DFT results

compound; symmetry; case; theory; remark; result
BaSi2; P6/mmm, no. 191; Si-site Au (Au_Si), 12.5% Au-doped; HISS; -; density of states within about 0.4 eV of the Fermi level 0.322 states/eV per atom
CGe7Si4; Cm, no. 8; -; hybrid DFT (HSE06); -; density of states within about 0.4 eV of the Fermi level 0.038 states/eV per atom
Al5Co2Ni3; P4/mmm, no. 123; neutral Ni vacancy (V_Ni) (site 2 of 2), 40 atoms/cell; hybrid DFT (HSE06); -; density of states within about 0.4 eV of the Fermi level 0.267 states/eV per atom
MgPt2Ga; P4/mmm; neutral Mg-on-Pt antisite, 32-atom cell; DFT (PBEsol); -; density of states within about 0.4 eV of the Fermi level 0.291 states/eV per atom
TiMoCoAl; F-43m; W substituting for Mo, 1 in 8; OFR2; -; "density of states within about 0.4 eV of the Fermi level 0.867 states/eV per atom; spin polarisation near the Fermi level -6.95 %; net spin moment of the cell 26.63 μB; largest spin moment on one atom 1.571 μB"
HgPb3Sn2Te6; Pm, no. 6; -; hybrid DFT (HSE06); doubtful: the cells may differ in a second way, such as a distortion that only some of them made, so their differences needn't come from the stated change; density of states within about 0.4 eV of the Fermi level 0.091 states/eV per atom
Mo2IrRh5; Amm2; neutral Mo-on-Rh antisite (site 2 of 3), 32-atom cell; hybrid DFT (HSE06); -; density of states within about 0.4 eV of the Fermi level 0.542 states/eV per atom
B1 CHf; -; Hf-site Pt (Pt_Hf), substitution level 1/16; HSE12s; -; density of states within about 0.4 eV of the Fermi level 0.088 states/eV per atom
C2HfZr; P-3m1, no. 164; neutral Zr vacancy (V_Zr) (site 1 of 2), 36 atoms/cell; DFT (PBEsol); -; density of states within about 0.4 eV of the Fermi level 0.299 states/eV per atom
Hf2Pt9Sc; P4/mmm, no. 123; neutral Hf vacancy (V_Hf), 24 atoms/cell; HISS; -; density of states within about 0.4 eV of the Fermi level 0.490 states/eV per atom
Mo7Nb; R-3m, no. 166; neutral Mo vacancy (V_Mo) (site 3 of 3), 32 atoms/cell; DFT (PBEsol); -; density of states within about 0.4 eV of the Fermi level 0.630 states/eV per atom
TiW7; Im-3m, no. 229; Ti-site Zr (Zr_Ti), substitution level 1/4; DFT (PBEsol); -; density of states within about 0.4 eV of the Fermi level 0.440 states/eV per atom
Y4Ir2Pd; R-3m; Lu substituting for Y (7-fold site), 1 in 16; r2SCAN+SOC; -; density of states within about 0.4 eV of the Fermi level 0.484 states/eV per atom
C15 Co2Ti; Fd-3m, no. 227; Co-site Ga (Ga_Co), 6.25% Ga-doped; DFT (LDA); -; density of states within about 0.4 eV of the Fermi level 1.404 states/eV per atom
ScSn2Zr3; P-4m2, no. 115; -; DFT (LDA); -; density of states within about 0.4 eV of the Fermi level 0.913 states/eV per atom
Ga4PtRu3; R-3m, no. 166; Ga-site Si (Si_Ga) (14-fold site), substitution level 1/16; hybrid DFT (HSE06); -; density of states within about 0.4 eV of the Fermi level 0.186 states/eV per atom